Computed values

Formula  Space group  Case  Theory  Remark  Result
InAl₂P₂As  P6₃mc, hexagonal  -  DD-RSH-CAM  -  calculated largest gap near EF 1.621 eV; calculated HOMO-LUMO energy gap ΔEHL 1.621 eV
nickel tantalum sulfide (NiTa₂S₆)  C2/m, monoclinic  -  rVV10  -  DOS near EF (about ±0.2 eV) 0.158 states/eV per atom; Hill shear modulus 24.16 GPa; E_VRH 62.05 GPa; Poisson's ratio (Voigt–Reuss–Hill average) 0.284
intermetallic CoPt₃Ni₂  C2/m, monoclinic  -  r2SCAN  -  DOS near EF (about ±0.2 eV) 0.918 states/eV per atom; spin polarisation near the Fermi level -63.41 %; maximum local spin moment 2.095 μB
intermetallic Hf₂PdNi₃Al₂  P-4m2, tetragonal  substitutional Mn on the Ni site (MnNi) (site 2 of 3), 1/12 substitution  PET-OMat-S (machine-learned potential)  -  ΔE_sub 0.80 eV
Pb₅S₄Se (110) surface  I4/m, tetragonal  slab thickness = 13.3 Å  SCAN+rVV10  -  conduction band minimum below the vacuum level 3.42 eV
rubidium copper gold oxide (Rb₄Cu₃AuO₈)  Cm, monoclinic  -  SCAN0  doubtful: it includes the strain energy of another functional's geometry  enthalpy of mixing ΔH_mix from the Cmcm end members RbCuO₂ and RbAuO₂ 5.494 meV per atom
MoGeSi  P4/nmm  -  PBEsol  -  elastic modulus C33 414.4 GPa; elastic modulus C44 141.9 GPa; Poisson's ratio (Voigt–Reuss–Hill average) 0.203; longitudinal wave speed cL in a polycrystal 7.116 km s⁻¹; aggregate shear-wave velocity VS 4.344 km s⁻¹; elastic Debye temperature θD 581.9 K
intermetallic ZrAu₂  -  (110)-oriented film, ca. 10 Å thick, outermost gold exchanged for silver  r2SCAN  -  work function Φ 4.40 eV
copper nickel phosphide (CuNiP)  F-43m, cubic  substitutional Zn on the Ni site (ZnNi), 1/8 substitution  optB88-vdW  -  DOS near EF (about ±0.4 eV) 0.559 states/eV per atom
V12Ga3Sn  Pmmm  neutral V-on-Ga antisite (site 2 of 2), 32-atom cell  HSE06  -  DOS near EF (about ±0.4 eV) 0.891 states/eV per atom
La6IrO12  R-3  neutral La vacancy, 38-atom cell  r²SCAN+D3(BJ)  -  M_tot per cell 3 μB; maximum local spin moment 0.818 μB
Y2CuAs2  P63/mmc  -  PET-MAD-S 1.6 (machine-learned potential)  -  elastic modulus C44 57.11 GPa; Poisson's ratio (Voigt–Reuss–Hill average) 0.249; longitudinal wave speed cL in a polycrystal 4.907 km s⁻¹; aggregate shear-wave velocity VS 2.836 km s⁻¹; elastic Debye temperature θD 339.2 K